Formula; Symmetry; System; lab value; Theory; Remark; Calculated band gap Eg [eV]
monoclinic ScAg5; C2/m, monoclinic; biaxial ε∥ = -1%, (010) plane; -; hybrid DFT (HSE06); -; 0.00
monoclinic Nb10W; C2/m, monoclinic; -; -; vdW-DF3-opt2; -; 0.00
orthorhombic Ga6AlPSb6; Imm2, orthorhombic; -; -; DFT-PBEsol; -; 0.21
rhombohedral CoRhCl6; R-3, rhombohedral; -; -; rMS-RPBEl; -; 0.00
TaMoSi2C4; P3m1; P3m1 order with 20% unlike pairs; -; hybrid DFT (HSE06); -; 0.00
TaPt6Ge; P4/mmm; -; -; DFT-PBEsol; -; 0.00
orthorhombic NiV2O6 (nickel(II) metavanadate); Cmmm, orthorhombic; -; -; hybrid DFT (HSE06); -; 1.35
monoclinic SrY2Te4; P2/m, monoclinic; -; -; HSE12s; -; 1.34
GaNbO4; P1; P1 order with 65% unlike pairs; -; DFT-PBEsol; doubtful: it relaxed to a cell whose proportions differ from the given one's by over 8%; 2.53
ψ-Au3In2; -; -; -; hybrid DFT (HSE06); -; 0.00
orthorhombic RhAlCu2; Pmm2, orthorhombic; biaxial ε∥ = -1%, (001) plane; -; hybrid DFT (HSE06); -; 0.00
monoclinic C6N4 (TCNE); P2_1/c, monoclinic; biaxial ε∥ = -0.8%, (010) plane; -; rev-vdW-DF2; -; 1.98
tetragonal Y2S2Te; I4/mmm, tetragonal; with the lattice vectors of Pr2S2Te; -; DFT-PBEsol; -; 0.65
orthorhombic tungstic oxide; Pbcn, orthorhombic; at a pressure of 12 GPa; WO3 (P21/c) at ambient pressure: band gap 2.7 eV (indirect); r2SCAN+SOC; -; 2.03
hexagonal Fe3SnSe2; P6_3/mmc, hexagonal; -; -; rVV10; -; 0.00
VWGe4; C2/m; -; -; vdW-DF2; -; 0.00
Mn6CN2; P-31m; -; -; PBEsol+DMFT; -; 0.00
MnCo2Sn; I4/mmm; -; -; DFT-PBEsol; not the ground state; 0.00
monoclinic Mg2MnCdSeTe3; Pm, monoclinic; -; -; PBEsol+SOC; not the ground state; 0.90
Al4N2PAs; R3m; +3.6% biaxial strain in the (11-20) plane; -; hybrid DFT (HSE06); -; 0.00
orthorhombic IrCo5Ag2; Amm2, orthorhombic; -; -; hybrid DFT (HSE06); -; 0.00
monoclinic Nb2Ni2Zn3; C2/m, monoclinic; -; -; vdW-DF-cx; -; 0.00
monoclinic Al2S3 (aluminium sulphide); Cm, monoclinic; with the lattice vectors of Ga2S3; unstrained Al2S3 (P61): band gap 4.1 eV; hybrid DFT (HSE06); -; 2.85
monoclinic Bi3SbV4O16; P2, monoclinic; (100) in-plane biaxial strain of +1.6%, no out-of-plane cell relaxation; -; revM06; -; 4.95
hexagonal CHF3; P6_3, hexagonal; at a pressure of 8 GPa; -; rVV10; -; 9.93
orthorhombic CsRbCd2SbAs; Amm2, orthorhombic; -; -; HISS; -; 0.69
trigonal Ta2TiSiC4; P3m1, trigonal; P3m1 site ordering, fraction of unlike pairs = 40%; -; HSEsol; -; 0.00
C10H4Br2N4S4; P21/c; at 4 GPa; -; r2SCAN+D4; -; 1.32
orthorhombic RuPt4NiSi4; Amm2, orthorhombic; uniaxial [100] strain of +1%; -; DFT (r2SCAN); -; 0.00
tetragonal Rb2CuBr7; I4/mmm, tetragonal; -; -; evGW0@PBEsol; -; 1.99
orthorhombic Ta3Nb2Fe; Cmmm, orthorhombic; collinear AFM, moments changing sign from one (010) plane to the next; -; hybrid DFT (HSE06); -; 0.00
tetragonal Hg2MgSTe2; I-4m2, tetragonal; biaxial ε∥ = -0.5%, (110) plane; -; DFT (r2SCAN); -; 0.57